{"formula": "Ge impurity in strained Si(001) under Cl (ε = −1%, Δμ_Cl = −0.03 eV)", "xc": "VASP (PBE)", "surface formation energy [J m-2]": 0.359, "avg. surface stress [N/m]": 0.199, "distance in Δμ to the closest phase boundary [eV]": 0.82, "energy change on segregation [eV]": -0.0507}
{"formula": "Bi impurity in strained Ge(001) under Sb (ε = −1.5%, Δμ_Sb = −0.36 eV)", "xc": "DFT (r2SCAN)", "surface formation energy [J m-2]": 0.600, "clearing chemical potential [eV]": -0.808, "distance in Δμ to the closest phase boundary [eV]": 0.45, "energy change on segregation [eV]": -2.02}
{"formula": "Ge impurity in strained Si(001) under Cl (ε = −2%, Δμ_Cl = −0.29 eV)", "xc": "DFT (r2SCAN)", "surface formation energy [J m-2]": 0.698, "clearing chemical potential [eV]": -0.967, "distance in Δμ to the closest phase boundary [eV]": 0.68, "energy change on segregation [eV]": -0.0321}